compound & system & theory & remark & water coverage [H2O per nm²] \\
\hline
the (211) surface of antipolar orthorhombic (Pbca) HfO2 & long axis a, with water at a chemical potential of -1.0 eV from a free molecule's energy at 0 K, lowest termination found & r2SCAN+rVV10 & not checked against measurements & 8.9 \\